Calculated properties

TaNiSi2 [P4/mmm, #123] was studied in PBEsol, where its formation energy from the elements equals -0.34 eV/atom. LiInBr4 [P3m1, #156] was studied in r²SCAN+D4 (remark: doubtful: it includes the strain energy of another functional's geometry), where its formation energy from the elements equals -1.07 eV/atom.